Task: estimate the DFT (r2SCAN) result for Cu6SnO8 (space group #225).
Answer: average DOS within approximately ±0.4 eV of the Fermi level 0.433 states/eV per atom

Task: estimate the DFT-PBEsol result for CaWO3 (space group #14).
Answer: average DOS within approximately ±0.4 eV of the Fermi level 0.295 states/eV per atom

Q: What does DFT (r2SCAN) give for Mn3Co4Ge (space group Fmmm)?
A: The average DOS within approximately ±0.4 eV of the Fermi level is 0.655 states/eV per atom and the largest atomic spin magnetic moment is 3.162 Bohr magnetons.

Q: What does HSE06+D3(BJ) give for Sn4S5Se2Te (space group P3m1) (-0.75% uniaxial strain along [11-20])?
A: The average DOS within approximately ±0.4 eV of the Fermi level is 0.096 states/eV per atom.

Task: estimate the DFT-PBEsol result for Ca2LuNi7P3 (space group #119).
Answer: average DOS within approximately ±0.4 eV of the Fermi level 0.486 states/eV per atom, shear modulus (VRH average) 57.02 GPa, Hill-averaged Young's modulus 150.1 GPa, elastic constant C11 206.8 GPa, elastic constant C12 84.81 GPa and elastic constant C13 109.8 GPa

Task: estimate the BEEF-vdW result for Sr3Ta2O3S4 (space group #173).
Answer: average DOS within approximately ±0.4 eV of the Fermi level 0.283 states/eV per atom

Q: What does TM give for Lu4Ge3 (space group #220) (at 1.5 GPa) (remark: doubtful: the average over energy may be far from the value at the Fermi level itself, and can even change the other way)?
A: The average DOS within approximately ±0.4 eV of the Fermi level is 0.344 states/eV per atom.

Task: estimate the DFT (r2SCAN) result for Zr5Se8 (space group #166) (on the lattice of Zr5S8).
Answer: average DOS within approximately ±0.4 eV of the Fermi level 0.367 states/eV per atom

Q: What does DFT (r2SCAN) give for Zr4TiCrN6 (space group C2/m)?
A: The average DOS within approximately ±0.4 eV of the Fermi level is 0.291 states/eV per atom, the near-EF spin polarization is -12.26 % and the largest atomic spin magnetic moment is 1.821 Bohr magnetons.

Q: What does DFT-PBEsol give for Ru5Ni2Si2Ge2 (space group #156)?
A: The average DOS within approximately ±0.4 eV of the Fermi level is 0.797 states/eV per atom.

Q: What does optB86b-vdW give for WRu6Ti5 (space group Cmmm) (on the lattice of WRu6Al5)?
A: The average DOS within approximately ±0.4 eV of the Fermi level is 0.677 states/eV per atom.

Task: estimate the BEEF-vdW result for Rh2ZnPdBi8 (space group #69).
Answer: average DOS within approximately ±0.4 eV of the Fermi level 0.411 states/eV per atom

Task: estimate the DFT-PBEsol result for Ta4RhCu3Al4 (space group Amm2) (at 10 GPa).
Answer: average DOS within approximately ±0.4 eV of the Fermi level 0.621 states/eV per atom

Task: estimate the rev-vdW-DF2 result for Zr3TaSe8 (space group #166).
Answer: average DOS within approximately ±0.4 eV of the Fermi level 0.331 states/eV per atom

Task: estimate the DFT-PBEsol result for Ag3Rh3Ir6Al4 (space group #8) (at 6 GPa).
Answer: average DOS within approximately ±0.4 eV of the Fermi level 0.837 states/eV per atom

Task: estimate the MVS result for triiron boride (space group #121) (-3.6% biaxial strain in the (100) plane).
Answer: average DOS within approximately ±0.4 eV of the Fermi level 0.526 states/eV per atom, near-EF spin polarization -34.07 % and largest atomic spin magnetic moment 2.485 Bohr magnetons

Q: What does mBEEF give for Al3In3N3P2As (space group #1)?
A: The average DOS within approximately ±0.4 eV of the Fermi level is 0.030 states/eV per atom.

Q: What does r2SCAN+rVV10 give for VPtSe3Te (space group #12)?
A: The average DOS within approximately ±0.4 eV of the Fermi level is 0.469 states/eV per atom, the near-EF spin polarization is 40.65 % and the largest atomic spin magnetic moment is 1.658 Bohr magnetons.

Q: What does r2SCAN+D3(BJ) give for W3ZrS8 (space group P-6m2)?
A: The average DOS within approximately ±0.4 eV of the Fermi level is 0.137 states/eV per atom.

Task: estimate the SG4 result for Pt6AlIn (space group #139).
Answer: average DOS within approximately ±0.4 eV of the Fermi level 0.621 states/eV per atom

Task: estimate the hybrid DFT (HSE06) result for Hf3SnSe7Te (space group P3m1) (+0.8% biaxial strain in the (0001) plane) (remark: doubtful: the average over energy may be far from the value at the Fermi level itself, and can even change the other way).
Answer: average DOS within approximately ±0.4 eV of the Fermi level 0.091 states/eV per atom

Task: estimate the DFT-PBEsol result for Cr3AgSe8 (space group #12) (no spin).
Answer: average DOS within approximately ±0.4 eV of the Fermi level 0.761 states/eV per atom and total energy with respect to the ferromagnetically initialized calculation 254.4 meV per Cr atom

Task: estimate the rev-vdW-DF2 result for PtSSe (space group #156) (at 1.5 GPa).
Answer: average DOS within approximately ±0.4 eV of the Fermi level 0.266 states/eV per atom

Q: What does DFT-PBEsol give for Ni4PdAgIn6 (space group #10)?
A: The average DOS within approximately ±0.4 eV of the Fermi level is 0.482 states/eV per atom.